DFT results

When Sb replacing Mo (site 3 of 3) in ordered W₁.₅Mo₁.₅CrN₄ [P3m1, no. 156] (16.7% Sb-doped) is calculated with HSE, the density of electronic states g(E) within roughly 0.4 eV on either side of the Fermi level is 0.312 states/eV per atom.
We ran r²SCAN+rVV10 on Ga₃AuLa₃Ge₂ [P31m, no. 157] and found that its density of electronic states g(E) within roughly 0.4 eV on either side of the Fermi level is 0.441 states/eV per atom.